Simulation summary

Within Boltzmann equation in r²SCAN, CsPaO3 (Pm-3m) (temperature: 300) is found to have a r2SCAN direction-averaged lattice thermal conductivity κ$_{L}$ at 300 K of 8.3 W/m·K, a smallest eigenvalue of the κ$_{L}$ tensor at 300 K (r2SCAN-BTE) of 8.34 W/m·K, a highest-to-lowest directional ratio of lattice thermal conductivity κ$_{l}$ at 300 K obtained by solving the BTE with r2SCAN force constants of 1.00, a mean fractional phonon linewidth at T = 300 K from r²SCAN Boltzmann transport calculations of 2.60 % and an off-diagonal share of the lattice thermal conductivity at 300 K from r2SCAN Boltzmann transport of 3.44 %.

Zn2SiS2 (Imm2) (temperature: 300) was studied in Boltzmann equation in r²SCAN, where its r2SCAN direction-averaged lattice thermal conductivity κ$_{L}$ at 300 K equals 12.7 W/m·K, its smallest eigenvalue of the κ$_{L}$ tensor at 300 K (r2SCAN-BTE) equals 11.01 W/m·K, its highest-to-lowest directional ratio of lattice thermal conductivity κ$_{l}$ at 300 K obtained by solving the BTE with r2SCAN force constants equals 1.25, its mean fractional phonon linewidth at T = 300 K from r²SCAN Boltzmann transport calculations equals 1.58 % and its off-diagonal share of the lattice thermal conductivity at 300 K from r2SCAN Boltzmann transport equals 1.25 %.

Al$_{2}$As$_{4}$BeSn (I$\bar{4}$2m) (temperature: 300) was studied in Boltzmann equation in r²SCAN, where its r2SCAN direction-averaged lattice thermal conductivity κ$_{L}$ at 300 K equals 35.4 W/m·K, its smallest eigenvalue of the κ$_{L}$ tensor at 300 K (r2SCAN-BTE) equals 32.44 W/m·K, its highest-to-lowest directional ratio of lattice thermal conductivity κ$_{l}$ at 300 K obtained by solving the BTE with r2SCAN force constants equals 1.14, its mean fractional phonon linewidth at T = 300 K from r²SCAN Boltzmann transport calculations equals 0.34 % and its off-diagonal share of the lattice thermal conductivity at 300 K from r2SCAN Boltzmann transport equals 0.20 %.

Within Boltzmann equation in r²SCAN, Ge$_{2}$Lu$_{4}$O$_{12}$Sn (C2/m) (temperature: 300) is found to have a r2SCAN direction-averaged lattice thermal conductivity κ$_{L}$ at 300 K of 12.6 W/m·K, a smallest eigenvalue of the κ$_{L}$ tensor at 300 K (r2SCAN-BTE) of 11.46 W/m·K, a highest-to-lowest directional ratio of lattice thermal conductivity κ$_{l}$ at 300 K obtained by solving the BTE with r2SCAN force constants of 1.20, a mean fractional phonon linewidth at T = 300 K from r²SCAN Boltzmann transport calculations of 1.25 % and an off-diagonal share of the lattice thermal conductivity at 300 K from r2SCAN Boltzmann transport of 3.29 %.